Computed values

Calculations on a neutral copper vacancy defect (VCu) in yttrium copper scandium telluride YCu₂ScTe₄ in I4̄, no. 82 with r2SCAN+rVV10 yield a vacancy-induced change in total magnetic moment of 0.00 μ_B.
With r²SCAN, we obtain for a neutral nitrogen vacancy defect (VN) in niobium nitride Nb₃N₂ in C2/m, no. 12 a vacancy-induced change in total magnetic moment of 0.00 μ_B.
Calculations on a neutral oxygen vacancy defect (VO) in RaGe₄O₉ in P321, no. 150 with r²SCAN yield a vacancy-induced change in total magnetic moment of 0.00 μ_B.
With r²SCAN, we obtain for a neutral tin vacancy defect (VSn) in La₃Ru₂Sn₃ intermetallic in C2/m, no. 12 a vacancy-induced change in total magnetic moment of 0.00 μ_B.
Calculations on a neutral sulfur vacancy defect (VS) in CdInAsS in R3m, no. 160 with r2SCAN+rVV10 yield a vacancy-induced change in total magnetic moment of 0.00 μ_B.
Calculations on a neutral oxygen vacancy defect (VO) in defect spinel Zn₂Ti₃O₈ with r²SCAN yield a vacancy-induced change in total magnetic moment of 0.00 μ_B.
Calculations on a neutral nitrogen vacancy defect (VN) in thorium zirconium nitride Th₂Zr₂N₃ in C2/m, no. 12 with r²SCAN yield a vacancy-induced change in total magnetic moment of 0.00 μ_B.
With r²SCAN, we obtain for a neutral oxygen vacancy defect (VO) in indium tin oxide InSnO₂ in R3̄m, no. 166 a vacancy-induced change in total magnetic moment of 0.00 μ_B.
With r2SCAN+rVV10, we obtain for a neutral silver vacancy defect (VAg) in Ag₂CdSiTe₃Se in Cm, no. 8 a vacancy-induced change in total magnetic moment of 0.00 μ_B.
Calculations on a neutral oxygen vacancy defect (VO) in CaTi2O4-type MgCr₂O₄ with r2SCAN+U yield a vacancy-induced change in total magnetic moment of 0.00 μ_B.
Calculations on a neutral zinc vacancy defect (VZn) in Cu₂Au₂Zn₇ intermetallic in C2/m, no. 12 with r²SCAN yield a vacancy-induced change in total magnetic moment of 0.00 μ_B.
With r²SCAN, we obtain for a neutral platinum vacancy defect (VPt) in half-Heusler TiPtSn in F4̄3m, no. 216 a vacancy-induced change in total magnetic moment of 0.00 μ_B.